First-principles data

When the nitrogen–silicon complex (N<sub>P</sub>–Si<sub>Ga</sub>) in GaP (gallium phosphide) (charge 0, spin 1/2, about Cs symmetry, nucleus: P with 4 Ga at 2.36 to 2.38 Å, 6.13 Å from the atom with the most spin, mean of 2 alike) is calculated with HSE06 hybrid DFT (remark: probably depends on the cell's size; the isotropic part lacks core polarization), the isotropic component of the phosphorus-31 hyperfine tensor is 81.9 MHz and the axial hyperfine parameter b of phosphorus-31 (with A∥ = a + 2b) is 2.60 MHz.

When O on P's site next to Si on In's site in zinc-blende InP (F-43m) (charge +1, spin 1/2, about Cs symmetry, nucleus: P with 4 In at 2.54 to 2.57 Å, 2.54 Å from the atom with the most spin, mean of 2 alike) is calculated with DD-PBE0 on HSE06 geometries (remark: this charge is never the stable one; the isotropic part lacks core polarization), the isotropic component of the phosphorus-31 hyperfine tensor is 62.8 MHz and the axial hyperfine parameter b of phosphorus-31 (with A∥ = a + 2b) is 15.6 MHz.

When Ge on Si's site next to P on Si's site in β-Si3N4 (P63/m) (charge 0, spin 1/2, about C1 symmetry, nucleus: P with 4 N at 1.57 to 1.67 Å, part of the defect, 3.07 Å from the atom with the most spin) is calculated with DD-PBE0 on HSE06 geometries (remark: this charge is never the stable one; the isotropic part lacks core polarization), the isotropic component of the phosphorus-31 hyperfine tensor is 159 MHz and the axial hyperfine parameter b of phosphorus-31 (with A∥ = a + 2b) is 18.0 MHz.

When the phosphorus–phosphorus complex (P<sub>Si</sub>–P<sub>Si</sub>) in zircon-type hafnium silicate (charge -1, spin 1/2, about C1 symmetry, nucleus: P with 4 O at 1.68 to 1.74 Å and 1 P at 2.23 Å, part of the defect and with the most spin) is calculated with DD-PBE0 on HSE06 geometries (remark: this charge is never the stable one; the isotropic part lacks core polarization), the isotropic component of the phosphorus-31 hyperfine tensor is 2833 MHz and the axial hyperfine parameter b of phosphorus-31 (with A∥ = a + 2b) is 128 MHz.